Simulation summary

bare α-Al2O3(1-102), etch step *AlBr + HBr(g) → *AlBr-Br + H (on 1 O), where Br is shared with Al (HBr splitting its H-Br bond; once the site has reacted with 1 HBr), 1.22 nm² cell
functional: r2SCAN+rVV10
bond length d_Al–Br in the product for the bond formed in the reaction: 2.37 angstrom